DFT results

Si-doped InSb (F-43m, 4.5×10²⁰ cm⁻³, 3.12% of In sites substituted), non-SOC calculation, ordered array of charge-neutral dopants, undoped r2SCAN+rVV10 cell parameters by LAK on r²SCAN geometries (remark: the same calculation in HSE06 missed its lab check; the sampled k-points may miss some valleys) → upward shift of the absorption onset energy (pristine host, same electron density, uniform neutralising background) 0.930 eV, optical effective mass of the undoped host with the same number of electrons added in a jellium background 0.185 m_0, unscreened plasma energy Ep of the undoped host with an equal conduction-electron density on a uniform positive background 1.83 eV